Task: estimate the RPA@r2SCAN result for cubic HfVIr$_6$ (Fm$\bar{3}$m, #225).
Answer: formation energy from the elements -0.7 eV per atom